1. bare Cu(111) versus amorphous SiO2 with 4.1 OH per nm², initial uptake of tetrakis(ethylmethylamido)hafnium after the inhibitor butanethiol (100 Pa; a full layer wherever it stays), precursor at 10 Pa: transition-state theory on r2SCAN+rVV10 (no better than guessing on published processes) (remark: this method missed its lab check on sticking probabilities; first steps on ideal surfaces, not a film's selectivity; one patch of a glass that a learned potential made; the limits are for a further step that takes 1 s or no time; the slab has a lower form; this approach missed its lab check on selectivity; uptake on Cu(111) is rough; uptake on SiO2 may be too high) lower bound on log10(r_uptake on Cu(111) / r_uptake on SiO2) at 150 °C -41.6, lower bound on log10(r_uptake on Cu(111) / r_uptake on SiO2) at 250 °C -35.2, maximum log10 ratio of uptake rates, Cu(111) over SiO2, at 150 °C (upper bound) -33.9, maximum log10 ratio of uptake rates, Cu(111) over SiO2, at 250 °C (upper bound) -29.0